First-principles data

* clean Cu(111), surface Cu atom (bonded to 9 Cu, and to O of the adsorbate; 0.1 Å above the adsorbate-free surface's top heavy atom; one of 4 alike) beside the adsorbed product of the step O2 → O* + O* (O2 dissociates at its O-O bond), coverage 1.14 per nm²: r2SCAN on r2SCAN+rVV10 geometries (remark: the product may have lower forms) initial-state Bader charge of Cu (no core hole) 0.23 e, final-state partial charge on Cu from Bader analysis, including the charge of the core hole 0.71 e